Simulation summary

regular Al-O bond near the interface of amorphous Al2O3 on β-Ga2O3(-201), 1.7 Å into the amorphous Al2O3 from interface 1, total charge 0, reaction: among the atoms of Al-O + H2, a step that breaks Al-O and forms Al-H | HISS (remark: one path at one site in one model; an end point may not be fully relaxed; the path dips below its start; not checked against measurements) | energy of the initial state with respect to the neutral site plus free H2 2.37 eV
oxygen vacancy near the a-SiO2/a-InGaZnO4 interface, 5.5 Å into the amorphous SiO2 from interface 1, total charge 0, reaction: Si-Si + H2 → Si-H + H-Si | DFT-HSE06 (remark: one path at one site in one model; may include a change elsewhere in the stack; not checked against measurements) | energy of the initial state with respect to the neutral site plus free H2 0.01 eV | ETS − E(site⁰) − E(H2, gas) 2.33 eV | ΔEFS vs. neutral site + H2(g) -0.29 eV